Calculated properties

Calculations on the (11$\bar{2}$0) surface plane of MnMoP$_2$ (P6$_3$/mmc, no. 194) (film thickness 8.0 Å) with DFT (r2SCAN) (remark: doubtful: the cell isn't fully relaxed) yield a magnetic moment of 0.74 μB per atom.